Simulation summary

## Fe13Sn2 (P-1, #2)
r²SCAN results
ratio of the second-largest to the largest principal plasma energy: 0.98
fraction of incident solar radiation absorbed by a flat surface: 38 %
luminous transmittance in daylight (200 nm film): 0.00 %
LSPR quality factor −ε′/ε″ (λ = 555 nm): 0.13
power reflection coefficient at 555 nm: 53 %
absolute reflectance anisotropy between polarizations at 555 nm: 2 points

## pilsenite (Bi4Te3) (R-3m)
r2SCAN+D4 results
remark: only rough, in a semimetal
ratio of the second-largest to the largest principal plasma energy: 1

## Hf2NiGe (P21/m)
r²SCAN results
ratio of the second-largest to the largest principal plasma energy: 0.91
fraction of incident solar radiation absorbed by a flat surface: 46 %
luminous transmittance in daylight (10 nm film): 35 %
LSPR quality factor −ε′/ε″ (λ = 633 nm): 0.08
power reflection coefficient at 633 nm: 51 %
absolute reflectance anisotropy between polarizations at 633 nm: 6 points

## Ge12Ni19 (C2, #5)
r²SCAN results
ratio of the second-largest to the largest principal plasma energy: 0.98
fraction of incident solar radiation absorbed by a flat surface: 42 %
luminous transmittance in daylight (10 nm film): 35 %
LSPR quality factor −ε′/ε″ (λ = 633 nm): 0.32
power reflection coefficient at 633 nm: 55 %
absolute reflectance anisotropy between polarizations at 633 nm: 5 points